Simulation summary

free-standing (110) slab of tetragonal (P42/nmc) HfO2 with 6 cation layers, orientation given for a 3.6 × 3.6 × 5.2 Å bulk cell, each surface with 2 NH in place of 2 O per 26 Å² by HSE06 on r²SCAN+rVV10 geometries (remark: not checked against measurements; it may have no barrier to the lower form; the bare film was held to its symmetry; only metastable) => E(products) − E(reactants) per O replaced by NH when the bare slab reacts with NH3 and liberates H2O 0.941 eV
free-standing (100) slab of tetragonal (P42/nmc) ZrO2 with 8 cation layers, reference cell for hkl: 3.6 × 3.6 × 5.2 Å, adsorbate loading per face: 3 H2O per 37 Å² by r²SCAN+rVV10 (remark: this method missed its lab check; rough, as the bare film leaves this phase) => reaction energy per H2O taken up by the bare film (negative if exothermic) -1.321 eV
free-standing Hf0.5Zr0.5O2 slab (parent phase: polar orthorhombic Pca21, orientation: (001), cation layers: 4), polar axis [001], Hf planes alternating with Zr planes, 1×2 cell, 1 × (O²⁻ adsorbed on the + face, O²⁻ removed from the − face) per 53 Å² cell by PBEsol on r²SCAN+rVV10 geometries (remark: not checked against measurements; it may have no barrier to the lower form; rough, as the bare film leaves this phase; only metastable) => (E − E_bare)/N for N charge pairs placed on the film's surfaces 2.659 eV